Computed values

- uncovered, distorted (100) face of TaN in its cubic phase, surface Ta atom (bonded to H and 5 N; 0.6 Å below the adsorbate-free surface's top heavy atom; one of 3 alike) beside intact adsorbed Si2H6, at a coverage of 0.65/nm²: r2SCAN ΔSCF on r2SCAN+rVV10 geometries (remark: its lab check passed, but had no case like this; the thin slab distorts; the surface is metastable, as it has a lower form; the slab is probably too thin, so it may be 0.4 eV off; its calibration, in a metal, may not carry over; at best metastable, as a reacted form is lower) core-level Ta 4f7/2 binding energy (from the Fermi level, calibrated to one measured line) 23.79 eV
- clean (110) surface of tantalum, surface Ta atom (bonded to 10 Ta, and to 2 F of the adsorbate; 0.3 Å above the adsorbate-free surface's top heavy atom; one of 2 alike) beside reacted MoF6 (split into F4Mo (on Ta) and 2 × F (on Ta)), at a coverage of 0.81/nm²: RPBE ΔSCF on r2SCAN+rVV10 geometries (remark: its lab check passed, but had no case like this; other products may be lower) core-level Ta 4f7/2 binding energy (from the Fermi level, calibrated to one measured line) 22.72 eV, core-level Ta 4f7/2 binding-energy shift (relative to the substrate's own line) 1.15 eV